DFT results

[WC] YScO₃ (yttrium scandate) (P2₁/m, monoclinic): V/N = 12.4 Å3/atom
[GGA-PBE] ordered Sn₀.₅Si₀.₅O₂ (Cmmm, orthorhombic): calculated VBM–CBM gap = 1.50 eV
[LDA] Al4P3As (R3m), Sb substituting for As, 1 in 4 (remark: doubtful: it includes the strain energy of another functional's geometry): energy of substitution = 1.15 eV
[r²SCAN] Al₂CoCu (P4/mmm, tetragonal), (110)-oriented surface, film thickness 4.0 Å (remark: doubtful: it includes the strain energy of another functional's geometry): E_surf = 1.86 J m⁻²
[GGA-PBEsol] FeB-type titanium monosilicide (Pnma, orthorhombic), (001)-oriented surface, film thickness 7.5 Å: density of states N(E) averaged over approximately EF ± 0.2 eV = 1.056 states/eV per atom
[GGA-PBEsol] W₃GeSi₅ (Fmm2, orthorhombic), (100)-oriented surface, film thickness 4.6 Å: electron work function = 4.65 eV
[WC] ZrCuSiAs (P4/nmm, tetragonal), (100)-oriented surface, film thickness 7.3 Å: electron work function = 4.49 eV
[GGA-PBEsol] InGaS₃ (R3c, rhombohedral), (112̄0)-oriented surface, film thickness 6.4 Å: ionisation energy = 6.17 eV
[PBE0] MnNiF₄ (Cmmm, orthorhombic) (remark: doubtful): calculated widest band gap in the vicinity of the Fermi level = 4.982 eV
[optB86b-vdW] Ta₂O₅ (tantalum(V) oxide) (Cmmm, orthorhombic), neutral O monovacancy (VO) (site 3 of 3), 28-atom simulation cell, O-rich chemical potentials (remark: doubtful: it includes the strain energy of another functional's geometry): formation enthalpy = 6.47 eV
[rev-vdW-DF2] NbWSe₄ (P6̄m2, hexagonal), Bi at the Se position (BiSe) (next to 3 Nb), 6.25% Bi-doped: density of states N(E) averaged over approximately EF ± 0.4 eV = 0.356 states/eV per atom
[HSE06] cubic perovskite rubidium cadmium trifluoride, neutral F monovacancy (VF), 40 atoms/cell: calculated widest band gap in the vicinity of the Fermi level = 3.438 eV, calculated occupied-unoccupied gap = 0.731 eV, max. atomic spin moment ms = 0.097 Bohr magnetons
[LDA] Sn₃S₂Se₄ (R3, rhombohedral), 2D form, 1-layer (remark: doubtful): ionisation energy = 6.44 eV
[GGA-PBEsol] Co₃NiO₆ (R3, rhombohedral): calculated VBM–CBM gap = 0.00 eV
[GGA-PBE] ordered Cd₀.₅Zn₀.₅O (R3m, rhombohedral), (112̄0)-oriented surface, film thickness 6.9 Å: E_surf = 0.63 J m⁻²
[GGA-PBEsol] Si₆GeC₅ (Cm, monoclinic): V/N = 12.2 Å3/atom
[r²SCAN] BaSrIn2O5 (Cc), neutral In vacancy (4-fold site), 36-atom cell, from the pure elements (remark: doubtful: it includes the strain energy of another functional's geometry): formation enthalpy = 7.53 eV
[HSE06] HfGe2SiO8 (Pmmm), Ga substituting for Ge (site 1 of 2), 1 in 6 (remark: doubtful): total spin magnetic moment of the cell = 0.000 Bohr magnetons, max. atomic spin moment ms = 0.000 Bohr magnetons
[GGA-PBE] LaAsO₄ (lanthanum arsenate) (I4₁/amd, tetragonal): formation enthalpy = -2.39 eV per atom [experimental value: LaAsO4 (P21/c): formation enthalpy -2.6894 eV/atom (298 K)]
[r²SCAN] ordered Cd₀.₂₅Hg₀.₇₅Te (P4̄3m, cubic): calculated occupied-unoccupied gap = 0.000 eV
[WC] AuPdSn₂ (P3̄m1, trigonal): density of states N(E) averaged over approximately EF ± 0.2 eV = 0.382 states/eV per atom, average Fermi velocity = 8.859 10⁵ m/s
[GGA-PBE] TiO2 (Pnma), (010) surface, 9.4 Å film: calculated min. direct gap = 3.060 eV [experimental value: bulk TiO2 (anatase, I41/amd): smallest direct gap 3.5 eV]
[optB88-vdW] GaAsP₂Se₆ (R3, rhombohedral), 2D form, 1-layer: ionisation energy = 5.45 eV
[GGA-PBEsol] C40 tantalum digermanide, (0001)-oriented surface, film thickness 11.2 Å: density of states N(E) averaged over approximately EF ± 0.2 eV = 0.712 states/eV per atom